Calculated properties

Compound; Space group; System; Theory; Remark; Result
gallium mononitride (GaN); -; P dopant on a N site next to a N self-interstitial (P_{N}–N_{i}), charge -1, C1 symmetry, local vibrational mode: the 3rd highest of 3 found about its light atoms, shared by the defect's P and N, in a phonon gap; PBEsol at r2SCAN's lattice; its lab check passed, but had no case like this; ν_harm 372 1/cm
low-cristobalite SiO2(101) (single-silanol coverage: 4.9 nm⁻²); -; "band of the Si-O stretch of O bonded to Hf and Si (mixed with the Hf-O stretch of O bonded to Hf and Si; one mode per cell) at the reacting site after the step O-HfCl(OH)2* + H2O → O-Hf(OH)3* + HCl (earlier: HfCl4 binds at O-H and loses Cl as HCl, then H2O replaces the grafted group's Cl with OH, releasing HCl (twice)), cell area 1.6 nm²"; rev-vdW-DF2; "such values missed their lab check in r2SCAN+rVV10; the product may have lower forms"; ν̃_harm 1017 1/cm
bare Ru(0001); -; "band of the up-and-down vibration of H bonded to three Ru (mixed with the in-plane vibration of H bonded to three Ru; one mode per cell) at the reacting site after the step C5H5* → C5H4* + H* (earlier: Cp is adsorbed alone), 1.0 nm² cell"; r2SCAN+rVV10; "such values missed their lab check in r2SCAN+rVV10; the product may have lower forms"; "ν̃_harm 1204 1/cm; harmonic wavenumber with deuterium substituted for hydrogen 855 1/cm"
clean Ir(111) surface; -; "band of the up-and-down vibration of H bonded to three Ir (mixed with the in-plane vibration of H bonded to three Ir; 2 modes per cell) at the reacting site after the step SiH3* → SiH2* + H* (earlier: SiH4 dissociates at its bond to H), cell area 1.0 nm²"; r2SCAN+rVV10; "such values missed their lab check in r2SCAN+rVV10; one H had left the Si atom beforehand, which the equation doesn't show; the product may have lower forms"; "intensity-weighted band centre (harmonic) 1348 1/cm; harmonic wavenumber with deuterium substituted for hydrogen 955 1/cm"
HfO2; Pca21; interstitial O next to interstitial O, charge 0, at a 3-fold site of O, C1 symmetry, local vibrational mode: the 2nd highest of 2, mainly a stretch of O-O; HSE06 at r2SCAN's lattice; its lab check passed, but had no case like this; ν_harm 1040 1/cm
cubic Y2O3; Ia-3; Al on Y's site next to Hf on Y's site, charge +1, C1 symmetry, local vibrational mode: the highest of 2 found about its light atoms, mainly a stretch of O-Al; RPBE at r2SCAN's lattice; "its lab check passed, but had no case like this; the structure may be metastable in r2SCAN"; ν_harm 654 1/cm
clean W(110) surface; -; "band of the skeletal bend at C bonded to two C, N and two W (mixed with the skeletal bend at W bonded to N and 10 W; the 2nd highest in wavenumber of 3 such; one mode per cell) at the reacting site after the step aniline → NHPh* + H* (aniline dissociates at a bond to H), cell area 1.1 nm²"; r2SCAN+rVV10; "such values missed their lab check in r2SCAN+rVV10; the product may have lower forms"; "ν̃_harm 451 1/cm; harmonic wavenumber with deuterium substituted for hydrogen 409 1/cm"
β-Si3N4(0001) surface terminated with 6.0 NH2 and 6.0 NH per nm²; -; band of the symmetric Si-N stretch of N bonded to Hf and two Si (one mode per cell) at the reacting site after the step N-HfCl(NH2)2* + NH3 → N-Hf(NH2)3* + HCl (earlier: HfCl4 binds at N-H and loses Cl as HCl, then NH3 replaces the grafted group's Cl with NH2, releasing HCl (twice)), cell area 1.5 nm²; r2SCAN+rVV10; "such values missed their lab check in r2SCAN+rVV10; the product may have lower forms; less sure, as it couples to atoms that were held"; ν̃_harm 828 1/cm